SnTe₈Ti₃ [P4̄, tetragonal]
functional: GGA-PBEsol
wavenumber of the lowest-lying optical phonon at the Brillouin zone centre (negative if imaginary): -79.23 cm-1

MoN₂Ti [P6̄m2, hexagonal], under biaxial strain of -2% in the (101̄0) plane
functional: optB88-vdW
calculated bandgap: 0.0 eV

CuLi₂NaSe₄Ti [P4̄2m, tetragonal], under biaxial strain of -3% in the (001) plane
functional: PET-MAD-S 1.6 (machine-learned potential)
cell volume per atom: 24 Å3/atom

CuAu-ordered GaInP₂ [P4̄m2, tetragonal], under biaxial strain of -2% in the (001) plane
functional: GGA-PBE
calculated Eg^dir: 0.830 eV
experimental value: unstrained Ga0.5In0.5P (alloy, F-43m): band gap = 1.9 eV (298 K, direct, random alloy (disordered Ga/In))